r²SCAN+rVV10+SOC run on AuAg in No. 51 finished: D(E) averaged from about 0.2 eV below to about 0.2 eV above EF = 0.258 states/eV per atom, Fermi velocity averaged over the Fermi surface = 12.12 10⁵ m/s
HSEsol run on Al2TeSe4 in No. 87, (1 0 0) facet, 11.2 Å thin film (remark: doubtful: it includes the strain energy of another functional's geometry) finished: specific surface energy = 0.24 J m-2
HSE06 run on CsVS3, (100)-oriented slab, ~10 Å thick, indexed on the ordered crystal's axes, outermost S replaced by O finished: ionization potential (IP) = 4.17 eV
GGA-PBEsol run on Ti4AuInC2 in P-6m2, (11-20) surface, 6.1 Å film finished: D(E) averaged from about 0.2 eV below to about 0.2 eV above EF = 0.678 states/eV per atom
r²SCAN run on Sr3Fe2CoO9 in P-3m1 finished: highest spin moment of any atom = 3.050 Bohr magnetons
r²SCAN run on VTlF2 in No. 166, (11-20) facet, 6.5 Å thin film finished: theoretical band gap = 0.00 eV
r²SCAN+D4 run on CdHg2S3 in No. 119, neutral S_i, 30 atoms per supercell, pure elements as reference finished: energy of formation = 1.11 eV
SG4 run on Sc4Ir2In in R-3m, neutral In vacancy, 49-atom cell, from the pure elements (remark: doubtful: it includes the strain energy of another functional's geometry) finished: energy of formation = 1.51 eV